DFT results

With r2SCAN meta-GGA, we obtain for S replacing Ru at the coincidence interface between RuAl(110) and Ti(0001) (1 solute per 1.26 nm², 10:18 surface unit cell match, twist angle 5.3°, Ti strain -2.2% and -4.2%) (remark: not checked against measurements; an idealized interface, with no sites tried inside the Ti; the conductor would break within itself first) a free-surface segregation energy from a substitutional site in bulk RuAl (negative if bound) (solute on the Ti fracture surface) of -4.58 eV.
With transition-state theory on optB88-vdW//r²SCAN+rVV10, we obtain for bis(diethylamino)silane adsorbed on a full inhibitor layer of butanethiol (bound by BuSH → C4H9* + S* + ½ H2; 2.7 per nm²) on clean W(110) surface (10 Pa gas pressure, 1.48 nm² cell) (remark: not checked against measurements; with estimated vibrations) a log10 of the equilibrium fractional coverage by the intact molecule at 250 °C, ignoring reactions of -4.7.
With ωB97M-V/SMD//B3LYP-D4, we obtain for Si–N bond cleavage by aqueous NH2O⁻ in the silicon nitride cluster model Si(NHSiH3)3-NH2 (associative pathway, 3 additional explicit waters, etchant concentration 1 mol/L) (remark: this method missed its lab check) an electronic energy change from the isolated reactants to intermediate 3 (adduct) of -51.5 kJ mol⁻¹, an electronic energy of TS4 (Si–N bond cleavage) relative to the separated reactants of -39.5 kJ mol⁻¹ and an electronic energy change from the isolated reactants to the product complex of -110.0 kJ mol⁻¹.
With r²SCAN on r²SCAN+rVV10 geometries, we obtain for the reaction Si-O + H2O → Si-OH + H-O of one molecule with one Si-O bond in densified vitreous SiO2 (scission of a representative 1.61 Å bond, with 4 O around the attacked silicon and 2 Si subtending 143° at the leaving oxygen) (remark: the same calculation in r2SCAN+rVV10 missed its lab check on reaction energies; the glass is a bond-switching model) an energy of the product minus that of the free molecule plus the empty glass of 1.13 eV.
Calculations on BF3(ads) on Mo(110) with rev-vdW-DF2 (remark: this method missed its lab check on binding energies) yield a ΔG of adsorption at 200 °C and a pressure of 10 Pa, harmonic adsorbate model of 0.54 eV, a ΔG of adsorption at 300 °C and a pressure of 10 Pa, harmonic adsorbate model of 0.78 eV and a ΔG of adsorption at 400 °C and a pressure of 10 Pa, harmonic adsorbate model of 1.02 eV.
Calculations on S substituting for Si at the coincidence interface of C54 TiSi2(001) with Si-terminated 3C-SiC(111) (substituting on the most open Si site, one solute atom per 0.59 nm², matched at 3:7 surface cells, rotated by 10.7°, SiC strained by 1.6% and 1%, with a the shortest axis and c the longest) with r2SCAN meta-GGA (remark: not checked against measurements; an idealized interface, with no sites tried inside the SiC) yield a segregation energy relative to a substitutional site in bulk TiSi2 (negative = favorable segregation) of 0.05 eV.
Calculations on B at the Σ3 (111)[1-10] symmetric tilt grain boundary in fcc Cu (most stable site, one solute atom per 0.66 nm²) with r2SCAN meta-GGA yield a shortest B-Cu distance from the solute of 1.94 angstrom, an atoms-in-molecules (AIM) charge of the B solute atom of -0.25 e and a Voronoi polyhedral volume of the B solute atom of 7.3 Å^3.
Calculations on *CH3C(O)CHCHCHCH → *CH3C(O)CHCHCHC + *H over Ru(0001) with harmonic transition-state theory on optB88-vdW//rev-vdW-DF2 (remark: the same calculation in rev-vdW-DF2 missed its lab check on barriers) yield a log10(k1/s⁻¹), forward step, T = 200 °C of 10.5, a log10(k1/s⁻¹), forward step, T = 300 °C of 11.0, a log10(k1/s⁻¹), forward step, T = 400 °C of 11.3 and a log10 of the reverse rate coefficient in s⁻¹ per surface site at 300 °C, for unit coverages of the reacting species of 7.9.